Simulation summary

At the r2SCAN+rVV10 level, the reaction [C5HF6O2]* + Ru(tmm)(CO)3 → [C5HF6O2]Ru(tmm)(CO)2* + CO (Ru(tmm)(CO)3 = tricarbonyl(trimethylenemethane)ruthenium) at a full inhibitor layer of hexafluoroacetylacetone (enol) (bound by Hhfac → C5HO2F6* + ½ H2; 2.7 per nm²) on bare Cu(111) (1.48 nm² cell) (remark: an unconfirmed saddle) shows a Bader charge of the reacting O atom at the transition state of -1.15 e, a Bader charge of the reacting Ru atom at the transition state of 0.91 e and a Bader charge of the reacting C atom at the transition state of 1.16 e. According to scalar-relativistic r2SCAN, a free pair of neutral calcium and rubidium atoms (collision treated classically, repulsive wall only, lowest state found, as a function of relative translational energy) (remark: not checked against measurements) has a MTCS at 100 eV of 4.50 Å², a MTCS at 300 eV of 2.57 Å², a MTCS at 1000 eV of 1.24 Å² and a MTCS at 3000 eV of 0.596 Å². According to r2SCAN-D4//ωB97X-D3(BJ), the gas-phase electron-impact dissociative ionization InCl(OH)$_2$ + e⁻ → OH⁺ + InCl(OH) + 2e⁻ (remark: not checked against measurements) has a 0 K thermochemical limit for the reaction of 16.33 eV. According to HSE06, interstitial Rh in β-Si3N4 (P63/m) (in its lowest form at each charge) (remark: the supercell may bias an open shell's anisotropy; not checked against measurements) has a Fermi level above E$_V$ at which the stable charge state changes between +1 and 0, for a hydrostatic volume change of -1.5% of 3.124 eV, a Fermi level above E$_V$ at which the stable charge state changes between +1 and 0, for a hydrostatic volume change of +1.5% of 3.119 eV, an ε(+1/0) − E$_{VBM}$ at -2% biaxial (001) strain of 3.056 eV, an ε(+1/0) − E$_{VBM}$ at +2% biaxial (001) strain of 3.167 eV and a (+1/0) charge transition level above the VBM at +1% strain under uniaxial stress along [100], most favorable defect orientation of 3.090 eV. According to DD-r2SCAN, a C vacancy defect (VC) in 3C-CSi (No. 216) (global-minimum configuration found for each charge state) (remark: not checked against measurements) has a defect relaxation volume for q = 0 of -2.0 Å³, a (dE_f/dε_∥)_min over orientations, (001) biaxial strain, tension positive, q = 0 of -90 meV/%, a maximum dE_f/dε over defect orientations for biaxial tensile strain in the (001) plane, charge state 0 of 295 meV/%, a minimum ∂E$_{form}$/∂ε over orientations, uniaxial tension along [110] with lateral relaxation, charge state 0 of -48 meV/% and a strain derivative of the defect formation energy for uniaxial stress along [110] (tensile strain positive), charge state 0, maximum over defect orientations of 157 meV/%. At the LDA level, rutile TiO$_2$ ((101) film at +2% biaxial strain, space group P1, the ideal rutile cell's axes, single domain at 0 K and fixed strain) (remark: the same calculation in r2SCAN+rVV10 missed its lab check; its symmetry isn't settled; undoped rutile TiO2 comes out much too soft) shows an out-of-plane differential permittivity averaged over fields from −1 to +1 MV/cm of 320, a field-induced polarization perpendicular to the film at 1 MV/cm, for the stiffer field polarity of 28.15 μC/cm2 and an energy stored per unit volume at a through-thickness field of 1 MV/cm of the stiffer polarity of 10.07 J/cm³. At the HSE06+D3(BJ)//r2SCAN+rVV10 level, the AlN(10-10)-supported Cu_6 cluster (bare support) (most stable configuration found, no reaction with the surface) (remark: the same calculation in r2SCAN+rVV10 missed its lab check; the flat form isn't level) shows an energy gain per atom on clustering of isolated adatoms (positive if clustering is favorable) of 0.68 eV, an E$_{bind}$ per atom, free-atom reference (positive = stable) of 2.86 eV and a dissociation energy into adsorbed 4-atom and 2-atom clusters of 0.84 eV. According to B2GP-PLYP-D3(BJ)//ωB97X-D3(BJ), the gas-phase dissociative ionization e⁻ + InMeF → InF⁺ + CH3 + 2 e⁻ (remark: not checked against measurements) has a 0 K thermochemical limit for the reaction of 10.47 eV. According to PBE0-D4//rev-vdW-DF2, solid Nb(C9H20N3)(NMe2)4 (C9H20N3 has SMILES CCN=C([N-]C(C)(C)C)N(C)C) (molecular crystal, SG P21/c, 4 f.u./primitive cell, hypothetical packing modeled on the Ta analog) (remark: the same calculation in rev-vdW-DF2 missed its lab check on differences between like compounds) has an electronic energy change on sublimation (no vibrational terms) of 98.6 kJ/mol, an enthalpy change on sublimation at 298 K of 96.0 kJ/mol and a D4 term of the sublimation energy excluding zero-point and thermal effects of 116.7 kJ/mol. According to CCSD(T)//ωB97X-D3(BJ), the ligand redistribution SiHCl$_3$(g) + Al(C$_2$H$_5$)$_3$(g) → SiHCl$_2$CH$_2$CH$_3$(g) + Al(C$_2$H$_5$)$_2$Cl(g) (remark: not checked against measurements) has a ΔH$_{rxn}$ at 298 K of -105.0 kJ/mol. According to HSE06 on r2SCAN geometries, an In atom (neighbours O at 2.08, 2.10, 2.13, 2.21, 2.35 and 2.56 Å; nearest metal Zn at 3.08 Å; 3.9 Å from the defect) at interstitial H (charge 0; as H on metal; nearest metals Zn at 1.7 Å, Zn at 1.9 Å, Zn at 2.7 Å, In at 3.0 Å and Zn at 3.1 Å) in amorphous multicomponent oxide with In, Ga and Zn cations in a mole ratio of 3:1:2 (remark: a learned potential made the glass; the structure isn't a minimum in HSE06; this method's Ga and In couplings were 30 to 70% too small in two measured radicals; the isotropic part lacks core polarization; this form is never the stable one in HSE06) has a ¹¹⁵In Fermi contact hyperfine coupling of 55.5 MHz, a ¹¹⁵In hyperfine coupling tensor principal component (smallest in magnitude) of 50.1 MHz, a ¹¹⁵In HFCC (intermediate-magnitude principal component) of 50.5 MHz and an A$_{max}$(¹¹⁵In) (hyperfine principal value of largest magnitude) of 66.0 MHz. At the HSE06-D3(BJ)//r2SCAN+rVV10 level, the reaction Ge2H6(g) → GeH3* + GeH3* (dissociative adsorption; the two halves go to the two atoms of one dimer) at whichever two nearby dimer atoms give the lowest path (bare Ge and bare Ge) on biaxially strained (+1.5%) clean Ge(001)-(2×1) (slab model with a 2.64 nm² lateral cell) (remark: r2SCAN+rVV10 missed its lab check on barriers; a lower path may exist) shows a forward reaction barrier from the adsorbed state of 0.66 eV, a transition state energy with respect to the isolated reactants of -0.13 eV, a reverse barrier height E$_b$,rev of 2.01 eV and an effective energy barrier (largest climb from any state to any later state on the path) of 0.66 eV. According to r2SCAN with HSE06 band edges, Ar at an interstitial site (Ar$_{i}$) in polar orthorhombic O$_2$Zr (growth conditions chosen to minimise the dopant's formation energy, Ar chemical potential 0 eV referenced to the element) (remark: a lower state may be missing; the guest may have taken a host atom's site; not checked against measurements) has a formation energy at the VBM for charge state +3 of 2.93 eV and a formation energy at the VBM for charge state +2 of 3.53 eV. According to a collision-limit estimate on r2SCAN-D4//PBE0-D3(BJ), the gas-phase reaction SiF3(hmds) → SiF3 + hmds (hmds: bis(trimethylsilyl)amido) (remark: not checked against measurements) has a maximum possible log10 k∞ at 200 °C, k∞ in s⁻¹ of -33.0, a maximum possible log10 k∞ at 300 °C, k∞ in s⁻¹ of -23.6 and a maximum possible log10 k∞ at 400 °C, k∞ in s⁻¹ of -17.1. At the harmonic transition-state theory on RPBE//rev-vdW-DF2 level, the reaction Ru(hfac)2(CO)2* → Ru(hfac)2(CO)* + CO* on Ru(0001) (hfac: hexafluoroacetylacetonate) shows a log10(k$_{rev}$/s⁻¹) at 300 °C, per site at unit coverages of 0.3 and a log10 of the reaction probability per gas-surface collision at 300 °C of -16.6. According to r2SCAN+rVV10, the reaction Ti(NMe2)4 → Ti(NMe2)3* + NMe2* (Ti(NMe2)4 = tetrakis(dimethylamido)titanium) on amorphous HfO2 with 6.7 OH per nm² (1.19 nm² cell) (remark: one patch of a glass that a learned potential made) has a d$_{TS}$(Ti–O) of the bond formed in the reaction of 2.73 angstrom, a d$_{TS}$(N–Hf) of the bond formed in the reaction of 2.19 angstrom, a d$_{TS}$(Ti–N) of the bond cleaved in the reaction of 3.16 angstrom and a TS imaginary frequency (lower bound) of 47 1/cm. At the PBE0-D3(BJ)//ωB97X-D3(BJ) level, the gas-phase ion-pair formation e⁻ + As(NMe2) → As⁻ + NMe2⁺ + e⁻ (remark: not checked against measurements; a ground state's spin is unsure; the ion is taken intact, though it has a lower isomer) shows a 0 K thermochemical limit for the reaction of 10.10 eV. According to B2GP-PLYP-D3(BJ)//ωB97X-D3(BJ), the loss of OH from HfF(OH)$_3$ to give HfF(OH)$_2$ in the gas phase (remark: not checked against measurements) has a 0 K bond dissociation energy of 5.71 eV. According to transition-state theory on r2SCAN+rVV10, the reaction O-H* + PH3 → O-PH2* + H2 on amorphous SiO2 with 4.1 OH per nm² (1.45 nm² cell, gas at 10 Pa) (remark: this method missed its lab check on sticking probabilities; one patch of a glass that a learned potential made; the slab has a lower form) has a k$_B$ T² d ln k/dT for the reaction from the adsorbed state at 250 °C of 2.84 eV, a log10 of the frequency factor for reaction of the adsorbed molecule in s⁻¹ at 250 °C of 11.0, a decadic logarithm of the rate coefficient in s⁻¹ for reaction out of the adsorbed state at 250 °C of -16.3, a base-10 logarithm of the reverse rate coefficient in s⁻¹ at 250 °C of -12.5 and a base-10 logarithm of the reactive sticking coefficient, 250 °C of -27.6. According to r2SCAN, the bcc Mo(110) / D022 Al3Ta(112) junction (listed from the bottom up, matched at 12:3 surface cells, strained by up to 1%, close-packed rows parallel) (remark: an idealized interface) has a bottom Mo net Bader charge per unit interface area of -3.7 e/nm² and an upper-Al$_3$Ta net Bader charge per unit area of 3.7 e/nm². At the RPBE level, a single Co adatom on fcc Co(100) (remark: the same calculation in r2SCAN+rVV10 missed its lab check on metal adatoms) shows an adsorption energy relative to the free atom (negative = bound) of -3.704 eV. According to PBE0-D3(BJ)//ωB97X-D3(BJ), the gas-phase dissociative electron attachment e⁻ + Ir(C5Me5)(C2H4) → Ir(C2H4)⁻ + C5Me5 (remark: not checked against measurements; a ground state's spin is unsure) has a 0 K thermochemical limit for the reaction of 3.40 eV. According to harmonic transition-state theory on RPBE//rev-vdW-DF2, SiH$_2$CH$_2$CHCH$_2$* → CH$_2$CHCH$_2$* + SiH$_2$* on Si-terminated RhSi(011) (MnP type, lattice parameters b < a < c) (remark: no saddle, as the path falls straight to the products) has a log10 k$_{fwd}$ (s⁻¹) at 200 °C of 12.2, a log10 k$_{fwd}$ (s⁻¹) at 300 °C of 12.5, a log10 k$_{fwd}$ (s⁻¹) at 400 °C of 12.8 and a log10(k$_{rev}$/s⁻¹) at 300 °C, per site at unit coverages of 9.7. At the RPBE//rev-vdW-DF2 level, Al(CH$_3$)Br$_2$* → AlBr$_2$* + CH$_3$* on Mo(111) shows an E$_{TS}$ − E$_{IS}$, with the adsorbed reactant as initial state of 0.63 eV and an E$_{TS}$ − E(gas-phase reactant) of -1.94 eV.